Computed values

Compound  Space group  System  Functional  Result
SnAs  R3m  lattice fixed to that of BiAs  PBEsol  mean density of states in a window of roughly ±0.2 eV centred on EF 0.447 states/eV per atom; mean magnitude of the group velocity on the Fermi surface 10.64 10⁵ m/s
NbMoS₄  -  sheet, uniaxially strained in-plane by +3%, normal to a shortest lattice vector, remaining dimensions unchanged  PBEsol  mean density of states in a window of roughly ±0.2 eV centred on EF 0.461 states/eV per atom; strain energy 9.644 meV per atom; uniaxial stress (tension positive) 3.463 N/m